formula, symmetry, system, method, remark, result
a regular Si-O bond near the interface of monoclinic HfO2(001) on amorphous SiO2, -, "0.6 Å into the amorphous SiO2 from interface 1, total charge 0, reaction: Si-O + a free H atom → Si• + H-O", RPBE, one path at one site in one model; the bonds that change differ from those named; not checked against measurements, E_initial (ref. neutral site + isolated H atom) 0.09 eV; TS energy relative to the neutral site and a gas-phase H atom 0.77 eV; final-state energy relative to the neutral site and a free H atom -0.06 eV
α-In2Se3-type monolayer of Ga2Se2Te (Se-Ga-Te-Ga-Se from the bottom), -, "in a form with one fourfold metal, as in the polar form, but sheared, on its own relaxed lattice", r²SCAN+rVV10, "not checked against measurements; rough, as the gap is nearly or fully closed; the gap closes away from the polar form, so it's sensitive to the k-mesh; the polar form is unstable", ΔE relative to the polar phase -10.38 meV per 5-atom cell
the gas-phase protolysis InHF2 + H2 → InH2F + HF, -, -, CCSD(T)//ωB97X-D3(BJ), "the same calculation in ωB97M-V missed its lab check on activation energies; its basis overbinds saddles with such heavy atoms, so the barrier is probably too low", singlet TS enthalpy relative to isolated reactants (T = 298 K) 81.9 kJ/mol
antipolar Pbca ZrO2 (001) slab in vacuum (6 cation layers), -, "indexed with a = 10.1 Å, b = 5.3 Å, c = 5.1 Å, no adsorbates, Al-doped in the second cation layer, 2 Al on Zr sites and 1 O vacancy per 53 Å² cell", one-shot HSE06 on r²SCAN+rVV10 orbitals and geometries, the same calculation in r2SCAN+rVV10 missed its lab check; includes a lasting rearrangement of the host; the doped film is only metastable with the dopants in the middle; includes a rearrangement of a face with the dopants in the middle, segregation energy E_seg relative to the slab centre (negative = favourable) -0.812 eV per Al
H_i in the interfacial region of HfSiO4 on Si(001), -, "d = 0.2 Å into a-HfSiO4 from the lower Si(001) interface (#2), bound to 1 O (q = +1) and to 1 Si (q = -1)", hybrid DFT (HSE06), one site in one model; this method missed its lab check, "Fermi-contact term A_iso for Si-29, atom of highest spin density, q = 0 -231.6 MHz"
amorphous InGaO_x (In/Ga = 1/5), -, "O atom (of a hydroxyl; neighbours Ga at 1.86 Å (which has 4 O), Ga at 1.96 Å (5 O); H at 0.982 Å; 0.98 Å from the defect) at interstitial H (charge +1; as a hydroxyl; nearest metals Ga at 2.3 Å, Ga at 2.4 Å, Ga at 2.5 Å, Ga at 2.8 Å and Ga at 3.4 Å)", r²SCAN with a full core hole, such values missed their lab check; a learned potential made the glass; includes a lasting rearrangement of the glass, shift in the O K-edge absorption threshold with respect to the same atom without the defect 1.24 eV; O K-edge XAS spectral centroid relative to that of the same atom in the absence of the defect 0.73 eV
"As-substituted InGaZnO4 (R3m, 11.1% of the Zn sublattice, 1.4×10²¹ cm⁻³)", -, "crystal with Ga and Zn in different layers, neutral dopants repeated periodically, lattice constants of the undoped crystal (r2SCAN), site symmetry 1, SOC excluded", TASK on r²SCAN geometries, "not checked against measurements; another form is close in energy, and other methods may prefer it", height of the Fermi level above the conduction band bottom for rigid-band doping of the pure crystal to the same free-electron density 1.249 eV; Fermi-level density of states N(EF) for the same number of electrons in rigid host bands 2.1e+21 per eV per cm³
MnCl2 surface with (10-14) orientation, -, "reaction Mn* + 2 Cl* + PF3(g) → Mn vacancy + MnCl2(PF3)(g) at a top Mn atom (originally bonded to 5 Cl), 1.58 nm² surface cell", ωB97M-V//r²SCAN+rVV10, not checked against measurements, energy of the overall reaction per atom removed 2.83 eV
niobium nitride Nb4N3, I4/mmm, "F interstitial, kick-out configuration with F on the N site, in equilibrium with 1 bar HF and 1 bar H2, provided no compound precipitates", PBEsol on rescaled r²SCAN geometries, "not checked against measurements; the lowest interstitial has a host atom off its site, which may take a high barrier to reach", "log₁₀ ceq (dissolved F atoms per host atom, T = 100 °C) -27.8; log₁₀ ceq (dissolved F atoms per host atom, T = 400 °C) -17.3; log₁₀ ceq (dissolved F atoms per host atom, T = 800 °C) -12.3"
gallium nitride GaN, -, "Mn substituting for Ga neighboring Al substituting for Ga, charge -1, spin 5/2, about C1 symmetry, nucleus: N with 3 Ga at 1.90 to 1.91 Å and 1 Mn at 2.08 Å, 2.08 Å from the atom with the most spin", hybrid DFT (HSE06), -, isotropic hyperfine parameter A_iso of ¹⁴N 1.26 MHz; axial part b of the ¹⁴N hyperfine interaction (A∥ = a_iso + 2b) 0.32 MHz; ¹⁴N NQCC -1.53 MHz; quadrupole asymmetry parameter 0.02; Voronoi atomic spin population ρ 0.064 electrons; local s-channel spin population (PAW-sphere projection) 0.002 electrons
monoclinic ZrO2, -, "Zn substituting for Zr, net spin moment: 2 μB for charge +2, 1 μB for charge +1", DFT (r2SCAN), the same atoms are lower as another defect; one charge is never the lowest (negative U); the host itself traps this carrier about as well; this method missed its lab check, double donor level (2+/+) above Ev 0.03 eV; double donor level (2+/+) below Ec 4.13 eV
reaction Ru(hfac)2(CO)2* + O* → Ru(hfac)2(CO)* + CO2* on Ru(0001), -, hfac: hexafluoroacetylacetonate, RPBE//rev-vdW-DF2, this method puts whole depositions too far uphill, ΔrE for separately adsorbed species 0.13 eV
short-circuited W(110)/Hf0.5Zr0.5O2(001)/W(110) capacitor with a polar Pca2_1 film, -, "8 cation planes thick, ordered alloy, bcc W strained to fit the film, abrupt single-domain model, polarization counted from cubic fluorite, with Sr in place of all the outermost cations and 1 O removed for each outermost cation at its top interface, polarized away from the top interface", HSE06 band edges on the r²SCAN+rVV10 line-up, this method missed its lab check, EC − EF at the interface that the polarisation points away from 1.44 eV; n-type SBH (polarization into the interface) 2.50 eV; hole SBH at the interface on the tail side of the polarization vector 4.34 eV; EF − EV at the interface that the polarisation points towards 3.28 eV
clean β-Si3N4(0001) surface, -, "C atom (bonded to 2 F and C) of intact adsorbed hexafluorobutadiene, adsorbate coverage of 0.67 per nm²", HSE06 ΔSCF on r²SCAN+rVV10 geometries, "not checked against measurements; the surface is metastable, as it has a lower form; at best metastable, as a reacted form is lower; less sure, as electrons probably drifted into a level that the hole pulls down", ΔBE(C 1s) vs. C bonded to 2 F and C in C4F6(g) 0.36 eV
wurtzite Al0.67Sc0.33N with Hf on 8.33% of the cation sites and C on 8.33% of the anion sites, -, "stress-free, one quasi-random Al28Sc16Hf4C4N44 cell", DFT (LDA), not checked against measurements, lattice constant a 3.329 angstrom; lattice parameter c 4.811 angstrom
gaseous BPhCl2⁻, -, "doublet, anion of: dichloro(phenyl)borane", ωB97X-D3(BJ), -, zero-point energy EZP 2.603 eV
baddeleyite-type HfO2, -, "Nb substituting for Hf neighboring Lu substituting for Hf, charge 0, atom: Lu with 7 O at 2.13 to 2.31 Å, part of the defect", r²SCAN ΔSCF, "such values missed their lab check, which had only other elements", "Lu 4d XPS chemical shift vs. Lu on the Hf site (q = -1) 0.33 eV; initial-state term of ΔEB(Lu 4d) (reference: Lu on the Hf site, defect charge -1) 0.35 eV; Lu 4d XPS shift due to final-state effects (referenced to lutetium substituting for hafnium in the -1 charge state) -0.02 eV"
amorphous In-Ga-Zn oxide (In:Ga:Zn = 5:1:3), -, "In atom (bonded to 5 O at 2.02 to 2.34 Å), defect-free, quenched sample 5", LAK on r²SCAN geometries, "such values missed their lab check, which had only other elements; a learned potential made the glass", ¹¹⁵In quadrupolar coupling constant C_Q -337 MHz
cleavage of the Si–H bond in the Si(OSiH3)3–H cluster model of native silicon oxide by OH⁻ in aqueous solution, -, "3 additional explicit water molecules, 1 M etchant, associative mechanism", PBE0-D3(BJ)/SMD//B3LYP-D4, this method missed its lab check, "free energy of intermediate 1 (adduct) at 25 °C with respect to the separated reactants 12.0 kJ/mol; G_rel of intermediate 2 after bond scission and attachment of a new group to the center (25 °C, reference: separated reactants) 18.4 kJ/mol"
Ge, -, "Mn interstitial, at the measured lattice, charge +2, spin 5/2, about Td symmetry, nucleus: Ge with 4 Ge at 2.45 to 2.52 Å and 1 Mn at 2.58 Å, 2.58 Å from the atom with the most spin, mean of 4 alike", DD-PBE0 on HSE06 geometries, -, Voronoi atomic spin population ρ 0.049 electrons
Si–Si bond cleavage in the SiGe cluster model Si(OH)3-Si(SiH3)2GeH3 by F⁻ in aqueous solution, -, "3 additional explicit water molecules, 1 M etchant, associative mechanism", ωB97M-V/SMD//B3LYP-D4, this method missed its lab check, "activation free energy at 25 °C (largest rise from the reactants or any earlier minimum) 36.5 kJ/mol; log10 of the per-bond transition state theory rate in s⁻¹ at 25 °C in 1 M etchant 6.4; log k2 (Eyring, per bond, k2 in M⁻¹ s⁻¹, 25 °C, infinite dilution) 6.4"
"amorphous mixed oxide of indium, gallium and zinc in the atomic proportions 2:1:1", -, "In atom (bonded to 6 O at 2.05 to 2.53 Å), defect-free quenched configuration #8", LAK on r²SCAN geometries, "such values missed their lab check, which had only other elements; a learned potential made the glass", ¹¹⁵In quadrupolar coupling constant C_Q 357 MHz
intermetallic AuAl2, Fm-3m, "vacancy-assisted Mn migration, Al sublattice, paired with V_Al, rich limits at the elemental references or the onset of spontaneous vacancy formation, other compounds not considered", PBEsol on r²SCAN geometries, the same calculation in r2SCAN missed its lab check; diffusion in real samples may be far faster, activation energy for diffusion including vacancy formation in the gold-rich limit 2.19 eV; activation energy for diffusion including vacancy formation in the aluminum-rich limit 2.86 eV
the aqueous cleavage of the Si-O bond of Si(OH)2F-OSi(OH)3 (a cluster model of SiO2) by acid hydrolysis with H3O⁺, -, "6 further explicit waters, etchant at 1 mol/L, associative path", ωB97M-V/SMD//B3LYP-D4, "this method missed its lab check; probably too high, as the hydronium must stay beside the bond", "activation free energy at 25 °C (largest rise from the reactants or any earlier minimum) 55.5 kJ/mol; log10 of the per-bond transition state theory rate in s⁻¹ at 25 °C in 1 M etchant 3.1; log k2 (Eyring, per bond, k2 in M⁻¹ s⁻¹, 25 °C, infinite dilution) 3.1"